Simulation summary

compound & symmetry & method & result \\
\hline
orthorhombic CrMnSe₂ & Imm2 & MACE-MPA-0 (machine-learned potential) & shear modulus (Hill average) 24.61 GPa; Young's modulus (Hill average) 64.48 GPa; Poisson's ratio (Hill average) 0.310; longitudinal speed of sound in a polycrystal 3.974 km/s; transverse speed of sound in a polycrystal 2.084 km/s; elastic Debye temperature 258.2 K \\
tetragonal NaAgCl₂ & P4/mmm & PBEsol & shear modulus (Hill average) 13.10 GPa; Young's modulus (Hill average) 35.57 GPa; elastic constant C11 57.40 GPa; elastic constant C12 39.67 GPa; elastic constant C13 27.21 GPa \\